Simulation summary

Calculations on an O atom (bonded to 2 In and 2 Ga; 3.98 Å from the defect) at interstitial H (charge +1; as a hydroxyl; nearest metals Ga at 2.3 Å, In at 2.5 Å, In at 2.8 Å, In at 3.1 Å and Zn at 3.2 Å) in InGaZnO4 (amorphous, quench rate = 3 K/ps) with HSE06 on r²SCAN geometries (remark: such values missed their lab check; a learned potential made the glass) yield a nuclear quadrupole coupling constant C_Q of ¹⁷O of -2.23 MHz.